Task: estimate the r2SCAN meta-GGA result for EuCu₂Al [C2/m].
Answer: calculated band gap 0.00 eV

Q: What does HSE06 hybrid DFT give for P substituting for Te in CdHgSeTe [Pmc21] (12.5% P)?
A: The calculated largest gap near EF is 0.669 eV and the calculated HOMO-LUMO energy gap ΔEHL is 0.000 eV.

Task: estimate the DFT (PBEsol) result for Cu substituting for Al (next to 6 Al and 6 Co) in Co2Al5 [P63/mmc] (1 in 20).
Answer: DOS within ~0.4 eV of EF 0.390 states/eV per atom

Task: estimate the PET-OMat-S+D3(BJ) (machine-learned potential) result for BiScTe₃ [R3m].
Answer: formation energy per atom -0.34 eV atom⁻¹